Computed values

Formula & Space group & Functional & Result \\
\hline
stannite Cu₂ZnSiS₄ & I4̄2m & HSE06 hybrid DFT & net magnetic moment μ 0.0 μB per atom \\
hexagonal Li₂MnN & P6/mmm & r2SCAN meta-GGA & E_form -0.5 eV atom⁻¹ \\
orthorhombic Zr₄PtSi₄ & Amm2 & r2SCAN meta-GGA & net magnetic moment μ 0.0 μB per atom \\
KBe4P3 & P4/mmm & r²SCAN+rVV10 & theoretical density 2.25 g/cm^3; ΔE vs. competing phases -58 meV atom⁻¹; E_coh 3.86 eV atom⁻¹ \\